DFT results

We ran PBEsol on BaSrAu [P2/m] (remark: doubtful) and found that its formation energy referenced to the P-3m1 phases of Ba2Au and Sr2Au is 1.571 meV per atom.